DFT results

zinc-blende GaAs (F-43m), O on As's site next to Sn on Ga's site, charge +1, spin 1/2, about C3v symmetry, nucleus: As with 4 Ga at 2.44 to 2.46 Å, 4.81 Å from the atom with the most spin, mean of 3 alike; DD-PBE0 on HSE06 geometries (remark: this charge is never the stable one; the isotropic part lacks core polarization); ⁷⁵As isotropic hyperfine coupling constant a$_{iso}$ -2.72 MHz; ⁷⁵As anisotropic hyperfine constant b (A∥ = a + 2b) 1.17 MHz